| Crystal | System | Functional | Remark | Fermi-referenced Ru 3d5/2 XPS binding energy calibrated to a single measured peak [eV] | Ruthenium 3d5/2 core-electron binding energy shift (ΔCEBE) from the same level in the substrate [eV] |
|---|---|---|---|---|---|
| bare Ru(0001) slab | surface Ru atom (bonded to 9 Ru, and to C and Ru of the adsorbate; level with the adsorbate-free surface's top heavy atom) beside intact adsorbed (benzene)(1,3-cyclohexadiene)ruthenium, adsorption density 0.99 nm⁻² | PBEsol ΔSCF on r2SCAN+rVV10 geometries | its lab check passed, but had no case like this; partly dissociated, with a bond stretched by over 18%; at best metastable, as a reacted form is lower | 279.76 | -0.24 |